At the RPBE//r²SCAN+rVV10 level, the etch step (*O)4Si + HF(g) + HF(g) → (*O)3SiF + *OH + HF(g) (HF breaking the Si-O back bond, with a second HF as the proton's relay) on bare α-quartz SiO2(0001), closed by siloxane bridges (computational cell spanning 1.44 nm² in the surface plane) (remark: not checked against measurements; includes a rearrangement after desorption) shows an E_des of the gaseous product of -1.04 eV.
According to r²SCAN+rVV10, the reaction O-H* + Ti(OiPr)4 → O-Ti(OiPr)3* + iPrOH (first ligand exchange) on monoclinic HfO2(-111) with hydroxyl coverages of 2.3 OH/nm² (terminal) and 2.3 OH/nm² (bridging) (cell cross-section 1.31 nm² parallel to the surface) (remark: not checked against measurements; includes a rearrangement after desorption) has a ΔE_des of the gaseous product of -0.26 eV.
At the RPBE//r²SCAN+rVV10 level, the reaction H2(g) + Cl* → H* + HCl(g) (exchange with a surface group; the two bonds swap partners) at a surface Si atom that is rebonded to a step on Cl-passivated Si(001)-(2×1) with rebonded SB step edges (cell cross-section 4.73 nm² parallel to the surface) (remark: not checked against measurements; includes a rearrangement after desorption) shows a ΔE_des of the gaseous product of -0.69 eV.
According to RPBE//r²SCAN+rVV10, the reaction SiH4(g) + Cl* → H* + SiH3Cl(g) (exchange with a surface group; the two bonds swap partners) at a surface Ge atom next to Si on Cl-covered Si(001)-2×1 (2.36 nm² cell) (remark: not checked against measurements; includes a rearrangement after desorption; other bonds change too) has a ΔE_des of the gaseous product of -1.06 eV.
According to RPBE//r²SCAN+rVV10, the etch step *Nb + *F → NbF(g) (the Nb is an adatom, and takes F from the terrace) on F-covered Nb(110) (0.8 F atoms per nm² on the terrace) (simulation cell with a 1.23 nm² cross-section parallel to the surface) (remark: not checked against measurements; its electronic state is in doubt; the open-shell product is less sure) has an energy change on desorption of the gaseous product of 3.98 eV.
At the r²SCAN+rVV10 level, the etch step *MoBr3 + *Br → MoBr4(g) (the Mo is an adatom, and takes Br from the terrace) on Br-covered Mo(110) (3.6 Br atoms per nm² on the terrace) (simulation cell with a 1.12 nm² cross-section parallel to the surface) (remark: not checked against measurements; the open-shell product is less sure) shows an energy change on desorption of the gaseous product of 6.35 eV.
At the r²SCAN+rVV10 level, the etch step *WCl4 + *Cl → WCl5(g) (the W is an adatom, and takes Cl from the terrace) on Cl-covered W(110) (0.9 Cl atoms per nm² on the terrace) (simulation cell with a 1.13 nm² cross-section parallel to the surface) (remark: not checked against measurements; its electronic state is in doubt; the open-shell product is less sure) shows a negative of the adsorption energy of the gaseous product in its most stable adsorbed form found of 6.13 eV.
According to HSE06-D3(BJ)//r²SCAN+rVV10 with a ωB97M-V cluster correction, the etch step (*Ge)(*GeH)2GeH + HBr(g) → (*Ge)(*GeH)2GeBr + H2(g) (HBr replacing H) on H-covered Ge(110) with one adatom bound to each topmost Ge (computational cell spanning 1.36 nm² in the surface plane) (remark: not checked against measurements; includes a rearrangement after desorption) has an E_des of the gaseous product of -0.58 eV.
According to HSE06-D3(BJ)//r²SCAN+rVV10, the reaction O-H* + Zr(NMe2)4 → O-Zr(NMe2)3* + HNMe2 (first ligand exchange) on hydroxyl-terminated α-Al2O3(0001), 15.3 bridging OH per nm² (cell cross-section 1.37 nm² parallel to the surface) (remark: not checked against measurements; includes a rearrangement after desorption) has a ΔE_des of the gaseous product of -0.26 eV.